Computed values

Crystal  Space group  Functional  Result
C13H11Br2NO  P-1  r²SCAN+rVV10 shifted to the HSE06 gap  calculated absorption edge offset above E_g 0.13 eV; threshold energy for direct absorption of 10 per micrometer 2.79 eV; direct contribution to the absorption coefficient at 589 nm 0.00 per μm; ideal PCE at 0.5 μm absorber thickness (direct transitions only) 9.4 %
V5Ga4  I4/mmm  r²SCAN  density of electronic states at ε_F 0.46 per eV per atom
CoCd2Br6  P-31m, trigonal  r²SCAN+U+rVV10  CBM effective mass 2.60 m_e
Mg7Rh  R-3m  r²SCAN  free-carrier plasma energy without interband screening 6.02 eV; lowest principal unscreened plasma frequency 5.68 eV; lowest plasmon frequency 11.62 eV; plasmonic figure of merit −ε′/ε″ at 633 nm 0.82; total solar absorptance of an opaque surface 27 %; fraction of daylight transmitted by a 10-nm-thick film 22 %